DFT results

the gas-phase ligand exchange NbBr5 + SiH3N(CH3)2 → Nb(N(CH3)2)Br4 + SiH3Br was studied in ωB97X-D3(BJ), where its Nb-Br distance (reacting bond in the first reactant) equals 2.45 Å, its Nb-Br Mayer bond order (reacting bond in the first reactant) equals 1.16, its Hirshfeld charge on the Nb in the first reactant equals 0.61 e, its Si-N distance (reacting bond in the second reactant) equals 1.72 Å, its Si-N Mayer bond order (reacting bond in the second reactant) equals 1.11 and its Hirshfeld charge on the Si in the second reactant equals 0.34 e.
Within ωB97X-D3(BJ), a ligand-exchange intermediate for NbBr5(g) + BH3(g) → NbHBr4(g) + BH2Br(g) (spin multiplicity 1, containing both the breaking and the forming bonds) is found to have a Nb-Br distance (bond that the reaction breaks) of 2.61 Å, a Nb-Br Mayer bond order (bond that the reaction breaks) of 0.69, a B-H distance (bond that the reaction breaks) of 1.28 Å, a B-H Mayer bond order (bond that the reaction breaks) of 0.56, a Nb-H distance (bond that the reaction forms) of 1.94 Å and a Nb-H Mayer bond order (bond that the reaction forms) of 0.37.